DFT results

According to LAK on r2SCAN geometries, V-substituted InGaZnO4 (R3m, 11.1% of the Zn sublattice, 1.4×10²¹ cm⁻³) (gallium and zinc occupying different crystal layers, neutral dopant superlattice, r2SCAN cell parameters of the undoped host, SOC excluded) (remark: not checked against measurements) has a mean energy of the second-lowest majority-spin V d level in the conduction band (above the valence band edge) of 5.63 eV, a bottom of the second-lowest majority-spin V d level in the conduction band (above the valence band edge) of 5.33 eV, a top of the second-lowest majority-spin V d level in the conduction band (above the valence band edge) of 5.77 eV, a filling of the second-lowest majority-spin V d level in the conduction band of 0.0 % and a share on V of the second-lowest majority-spin V d level in the conduction band of 45 %.